DFT results

amorphous aluminum lanthanum oxide (La/(Al+La) = 0.11) was studied in r2SCAN+rVV10 (remark: a learned potential made the glass; this method failed its lab check; its conductivities tend to be low), where its κAF(600 K) equals 1.56 W/(m K).
amorphous Si0.4Al0.31Hf0.29Ox was studied in r2SCAN+rVV10 (remark: a learned potential made the glass; this method failed its lab check; its conductivities tend to be low), where its κAF(100 K) equals 0.339 W/(m K), its κAF(150 K) equals 0.484 W/(m K), its κAF(200 K) equals 0.591 W/(m K), its κAF(250 K) equals 0.671 W/(m K), its κAF(400 K) equals 0.813 W/(m K) and its κAF(500 K) equals 0.862 W/(m K).
Within r2SCAN+rVV10, amorphous Ge–As–Se (38 at.% Ge, 19 at.% As and 43 at.% Se) (remark: a learned potential made the glass; this method failed its lab check; its conductivities tend to be low) is found to have a κAF(100 K) of 0.163 W/(m K), a κAF(150 K) of 0.175 W/(m K), a κAF(200 K) of 0.180 W/(m K), a κAF(250 K) of 0.183 W/(m K), a κAF(400 K) of 0.186 W/(m K) and a κAF(500 K) of 0.186 W/(m K).
Within r2SCAN+rVV10, amorphous Ge–Sb–Te (17 at.% Ge, 48 at.% Sb and 35 at.% Te) (remark: a learned potential made the glass; this method failed its lab check; its conductivities tend to be low) is found to have a κAF(600 K) of 0.159 W/(m K).